Calculated properties

Within HSE06 ΔSCF on r2SCAN geometries, an O atom (neighbours Ga at 1.87 Å (which has 4 O), Zn at 2.08 Å (4 O), Zn at 2.13 Å (4 O), In at 2.19 Å (6 O)) in low-density a-InGaZnO4 (ρ = 5.24 g/cm³) (defect-free, quenched sample 2) (remark: not checked against measurements; a learned potential made the glass) is found to have an O 1s core-level binding energy shift relative to the O average in the defect-free film of 0.23 eV. An O atom (bonded to 1 H at 0.99 Å, 1 Zn at 1.94 Å and 2 In at 2.15 to 2.35 Å; bonded to the added H; 4.8 Å into the amorphous InGaZnO4 from the interface) at Mg on Ga's site with added H (charge 0; 4.3 Å into the amorphous InGaZnO4 from the interface) in a stack of model 2 of an amorphous SiO2 film on amorphous InGaZnO4 was studied in HSE06 ΔSCF (remark: atoms' shifts narrowly missed their lab check; one small model of the interface), where its change in the same atom's O 1s binding energy on introducing the defect equals 2.16 eV. An O atom (neighbours Zn at 1.88 Å (which has 3 O), Zn at 1.94 Å (3 O), Zn at 1.94 Å (4 O), Zn at 2.07 Å (5 O); 2.75 Å from the defect) at an O vacancy holding one H (charge +1; as H on metal; the missing O was bonded to 2 In and 1 Zn; nearest metals Zn at 1.8 Å, In at 2.1 Å, Zn at 2.7 Å, In at 2.7 Å and Zn at 2.9 Å) in amorphous InZnO_x (In/Zn = 1/3) was studied in r2SCAN ΔSCF (remark: not checked against measurements; a learned potential made the glass; includes a lasting rearrangement of the glass; without the cell's charged background, about 0.2 eV higher per unit of positive charge), where its O 1s core-level binding energy shift relative to the O average in the defect-free film equals 0.38 eV. Within PBEsol ΔSCF on HSE06 geometries, an O atom (bonded to 2 Hf at 1.90 to 1.94 Å with an angle of 159°; 1.0 Å into the amorphous HfO2 from the SiO2/HfO2 interface nearest the channel's lower face) in a stack of Si(001)/nitrided SiO2/HfO2 stack (remark: atoms' shifts narrowly missed their lab check; one small model of the interface; a final state kept from drawing electrons into an empty level; includes this model's interface dipole) is found to have an O 1s BE shift (vs. mean line inside the a-SiO2 on top of the channel) of -1.51 eV, an initial-state (IS) core-level shift ΔEIS of O 1s, with the mean binding energy inside the amorphous SiO2 on the channel's top face taken as zero of -0.43 eV and a total minus initial-state O 1s core-level shift, both relative to the mean line inside the amorphous SiO2 on the channel's upper face of -1.08 eV. Within r2SCAN ΔSCF, an O atom (neighbours Ga at 1.87 Å (which has 4 O), Ga at 1.90 Å (4 O), In at 2.23 Å (5 O), In at 2.62 Å (5 O); 2.4 Å from the defect) at an O vacancy holding one H (charge +1; as H on metal; the missing O was bonded to 3 In; nearest metals In at 2.0 Å, In at 2.2 Å, In at 2.2 Å, Ga at 3.0 Å and Zn at 3.1 Å) in amorphous In-Ga-Zn-O (In:Ga:Zn = 4:2:3) (remark: not checked against measurements; a learned potential made the glass; without the cell's charged background, about 0.2 eV higher per unit of positive charge) is found to have an O 1s core-level binding energy shift relative to the O average in the defect-free film of 0.54 eV. The complex formed by silicon substituting for hafnium and an oxygen vacancy in ordered Hf0.5Zr0.5O2 (Pc) (polar orthorhombic phase, Hf and Zr in alternate (001) planes, charge +2, on the O site with 2 Hf at 2.04 to 2.14 Å and 1 Zr at 2.17 Å, atom: O with 1 Si at 1.68 Å, 2 Zr at 2.24 to 2.74 Å and 1 Hf at 2.77 Å, 1.7 Å from the defect) was studied in HSE06 ΔSCF on r2SCAN geometries (remark: such values missed their lab check), where its ΔEB(O 1s) relative to the same site in the perfect lattice equals 0.61 eV and its O 1s core-level shift with respect to the site-averaged pristine bulk value equals 0.85 eV. Within HSE06 ΔSCF on r2SCAN geometries, an O atom (neighbours Ga at 1.85 Å (which has 4 O), Ga at 1.97 Å (5 O), In at 2.10 Å (5 O)) in amorphous In-Ga-Zn-O (In:Ga:Zn = 1:2:1) (defect-free, quenched sample 2) (remark: not checked against measurements; a learned potential made the glass) is found to have an O 1s core-level binding energy shift relative to the O average in the defect-free film of 0.29 eV. Within r2SCAN ΔSCF on r2SCAN+rVV10 geometries, an O atom (in a molecule with no bond to the surface; bonded to C and Si; accepting an H bond from O; one of 2 alike) of intact adsorbed Si(nPr)(OMe)3 on amorphous SiO2 with 4.1 OH per nm² (coverage 0.69 per nm²) (remark: not checked against measurements; one small patch, and a learned potential made the glass; the surface is metastable, as it has a lower form) is found to have a core-level O 1s binding-energy shift (relative to O bonded to C and Si in gaseous Si(nPr)(OMe)3) of 0.36 eV, an initial-state part of the O 1s shift (relative to O bonded to C and Si in gaseous Si(nPr)(OMe)3) of 1.17 eV and a final-state (screening) part of the O 1s shift (relative to O bonded to C and Si in gaseous Si(nPr)(OMe)3) of -0.81 eV.